Computed values

formula & case & method & remark & result \\
\hline
an O vacancy in amorphous In-Ga oxide (In:Ga = 1:1) & 180-atom sample no. 7 & DD-PBE0 + transition-state theory with r²SCAN prefactors & a learned potential made the glass; not checked against measurements; corrected for the glass's own relaxation & activation energy of the defect's diffusivity (charge +2, 100 to 400 °C) 1.27 eV; log10 of the diffusivity's Arrhenius prefactor in cm²/s (charge +2, 100 to 400 °C) -3.0 \\
O-vacancy defect near the interface of an amorphous Al$_{2}$O$_{3}$ film on amorphous In$_{3}$GaZn$_{2}$O$_{8}$ & 5.4 Å into the amorphous In3GaZn2O8 from interface 1, at a site bonded to 3 In + 1 Zn & r2SCAN & one site in one model; shallow levels aren't counted; a nearby site is lower; a lower state of another sort isn't counted; a lower structure may be missing & stable charge across the gap of amorphous In3GaZn2O8 2 e \\
In+Ta co-substituted ZrO$_{2}$ with the tetragonal P42/nmc structure (cation-site fractions: 6.25% In, 6.25% Ta) & stress-free, one quasi-random Zr28In2Ta2O64 cell & r2SCAN & the same calculation in r2SCAN+rVV10 missed its lab check & energy relative to the polar Pca21 phase 33.5 meV per formula unit \\
a-InGaZnO$_{4}$ (low density, 5.53 g/cc) & Zn atom (neighbours O at 1.85, 1.85 and 2.11 Å; H at 1.82 Å; nearest metal Zn at 2.92 Å; 1.82 Å from the defect) at interstitial H (charge 0; as H on metal; nearest metals Zn at 1.8 Å, Zn at 1.8 Å, Zn at 2.8 Å, Ga at 3.1 Å and Ga at 3.1 Å) & HSE06 on r²SCAN geometries & a learned potential made the glass; the structure isn't a minimum in HSE06; this form is never the stable one in HSE06 & net s spin on the atom (in its PAW sphere) -0.006 electrons; net p spin on the atom (in its PAW sphere) 0.025 electrons; net d spin on the atom (in its PAW sphere) 0.042 electrons \\
layered hexagonal GaN doped with 33.3 cat% In, held flat & clamped to the wurtzite phase's (0001) plane at +2% biaxial strain, one quasi-random Ga32In16N48 cell & r²SCAN+rVV10 & - & effective coordination number of Ga 3.3; mean bond length of Ga 1.899 Å; effective coordination number of In 3.8; mean bond length of In 2.112 Å; effective coordination number of N 3.1; mean bond length of N 1.941 Å \\
a-Al$_{2}$SiO$_{5}$ & one N2 molecule, at one cell's lowest site, centred 2.49 Å from the nearest atom of the undisturbed glass, closest contact N to O 2.60 Å, at rest & r²SCAN+rVV10 & a learned potential made the glass; bonds of the glass change; counted from a lower form of the glass & harmonic wavenumber of the guest with the glass held still (highest mode) 2460 cm-1; harmonic wavenumber of the guest with the glass held still (2nd highest mode) 300 cm-1; harmonic wavenumber of the guest with the glass held still (3rd highest mode) 240 cm-1; harmonic wavenumber of the guest with the glass held still (4th highest mode) 200 cm-1; harmonic wavenumber of the guest with the glass held still (5th highest mode) 160 cm-1; harmonic wavenumber of the guest with the glass held still (6th highest mode) 110 cm-1 \\
methylated amorphous SiO2 (a model of SiOCH), with 2.8 Si-CH3 and 1.4 OH per nm² & reaction [C7H5O2]* + Ru(EtCp)2 → EtCp* + [C7H5O2]Ru(EtCp) (Ru(EtCp)2 = bis(ethylcyclopentadienyl)ruthenium) at a full inhibitor layer of benzoic acid (bound by PhCOOH + OH* → C7H5O2* + H2O; 0.7 per nm²), 1.45 nm² cell & optB88-vdW//r²SCAN+rVV10 & not checked against measurements; one patch of a glass that a learned potential made; the slab may have a lower form & reaction energy (from the separated reactants to the separated products) 2.59 eV \\
Al(C$_{2}$H$_{5}$)F* → AlF* + C$_{2}$H$_{5}$* on Al/Rh-terminated RhAl(110) & - & harmonic transition-state theory on rev-vdW-DF2 & this method missed its lab check on barriers & log10 of the forward rate constant in s⁻¹ (200 °C) 6.3; log10 of the forward rate constant in s⁻¹ (300 °C) 7.4; log10 of the forward rate constant in s⁻¹ (400 °C) 8.2; log10 of the backward rate constant in s⁻¹ (300 °C, per site at unit coverages) 8.6 \\
a-In–Ga–Zn–O with cation ratio In:Ga:Zn = 10:1:1 & O atom (neighbours Ga at 1.93 Å (which has 5 O), In at 2.09 Å (5 O), In at 2.13 Å (4 O), In at 2.50 Å (7 O)), defect-free, quenched sample 3, 1 eV broadening, energy scale calibrated to ZnO's measured peak & r²SCAN with half a core hole & not checked against measurements; a learned potential made the glass & peak cross-section of the O K-edge absorption (1st of 2 peaks) 1.34 Mb; peak cross-section of the O K-edge absorption (2nd of 2 peaks) 0.75 Mb \\
isolated neutral C–Zr atom pair & lowest electronic state found, spin-unrestricted & scalar-relativistic PBE0 & unlike r2SCAN's & net number of unpaired spins (0.35 Å apart) 2; net number of unpaired spins (0.5 Å apart) 2; net number of unpaired spins (0.6 Å apart) 2; net number of unpaired spins (1 Å apart) 0.00 \\
clean (0001) facet of Ru & reaction Hf(NMe2)4 → Hf(NMe2)3* + NMe2* (Hf(NMe2)4 = tetrakis(dimethylamido)hafnium), 1.01 nm² cell, gas at 10 Pa & transition-state theory on r²SCAN+rVV10 & this method missed its lab check on sticking probabilities; crowded by its periodic images; the product can fall back, so it assumes a further step that takes 1 s; with estimated vibrations & log10 of the net rate per site in s⁻¹, ignoring competing reactions (150 °C) 0.4; log10 of the net rate per site in s⁻¹, ignoring competing reactions (250 °C) 0.3; log10 of the net rate per site in s⁻¹, ignoring competing reactions (350 °C) 0.2; log10 of the net rate per site in s⁻¹, ignoring competing reactions (450 °C) 0.2 \\
a-In–Ga–Zn–O with cation ratio In:Ga:Zn = 2:2:1 & Zn atom (bonded to 5 O; 2.63 Å from the defect) at interstitial H (charge +1; as a hydroxyl; nearest metals Zn at 2.5 Å, Zn at 2.6 Å, Ga at 2.7 Å, In at 2.7 Å and In at 2.9 Å) & LAK on r²SCAN geometries & such values missed their lab check; a learned potential made the glass & quadrupole coupling C_Q of ⁶⁷Zn 15.9 MHz \\
amorphous HfO$_{2}$ with 6.7 OH per 100 Å² of surface & reaction MoO2Cl2 → MoO2Cl* + Cl*, 1.19 nm² cell, gas at 10 Pa & transition-state theory on optB88-vdW//r²SCAN+rVV10 & r2SCAN+rVV10 missed its lab check on sticking probabilities; a higher saddle may lie on the way; one patch of a glass that a learned potential made; other bonds change too; the product can fall back, so it assumes a further step that takes 1 s; the saddle may be that of another motion & log10 of the net rate per site in s⁻¹, ignoring competing reactions (150 °C) 0.2; log10 of the net rate per site in s⁻¹, ignoring competing reactions (250 °C) 0.2; log10 of the net rate per site in s⁻¹, ignoring competing reactions (350 °C) -1.0; log10 of the net rate per site in s⁻¹, ignoring competing reactions (450 °C) -2.8 \\
molecular N$_{2}$ interstitial defect in amorphous InGaO (In/Ga = 1/5) & at a site beside a void where it rests at charge 0 as an N2 molecule, with N bonded to no metal, and N bonded to no metal, Fermi level at the conduction band minimum, against N2 gas & HSE06 (relaxed in HSE06) & a learned potential made the glass; not checked against measurements; without dispersion; one site in one model & formation energy (charge 0) 1.48 eV \\
Si(100)-(2×1) passivated with one H per dimer atom (two per dimer) & etch step (*Si)2(*SiH)SiH + H2O(g) + H2O(g) → (*Si)(*SiH)SiH(OH) + *SiH + H2O(g) (H2O breaking the Si-Si back bond, with a second H2O as the proton's relay), 1.18 nm² cell & HSE06-D3(BJ)//r²SCAN+rVV10 & r2SCAN+rVV10 missed its lab check on barriers & activation barrier (from the adsorbed state) 1.69 eV; transition-state energy (relative to the separated reactants) 1.10 eV; reverse barrier (from the adsorbed products) 1.39 eV; overall barrier (largest rise from any state to a later one, desorption included) 1.69 eV \\
H-terminated Si(001)-(2×1) with one subsurface P atom directly below the reaction site & reaction H(g) + H* → H2(g) (abstraction by a radical) at a surface Si atom, 2.36 nm² cell & rev-vdW-DF2//r²SCAN+rVV10 & r2SCAN+rVV10 missed its lab check on barriers; no saddle was found & overall barrier (largest rise from any state to a later one, desorption included) 0.05 eV \\